Calculated properties

At the evGW0@r2SCAN level, monoclinic CaSe2 in C2/c shows a theoretical minimum direct band gap of 1.941 eV.
According to PBEsol, tetragonal Sc2GeTe4 in I-4m2 (remark: doubtful: the gap is so narrow that the bands may be crossed or inverted) has a theoretical energy band gap of 0.08 eV.